Computed values

| Formula | System | Theory | Remark | Slab energy in excess of the bulk crystal and free HF at 0 K, divided by the total area of both surfaces [J/m²] | Total energy referenced to the bulk monoclinic (P21/c) crystal and isolated HF molecules at T = 0 K [meV per cation] |
|---|---|---|---|---|---|
| isolated slab with 6 metal-atom layers built from bulk ferroelectric Pca21 Hf0.5Zr0.5O2 in the (001) orientation | polar axis c, Hf and Zr in alternate planes, with 2 HF taken up on each face per 26 Å² cell, faces named by its polarization as cut | HSE06 on r2SCAN+rVV10 geometries | not checked against measurements; the film left that phase as it relaxed, and what it became depends on the search | -1.091 | -233.1 |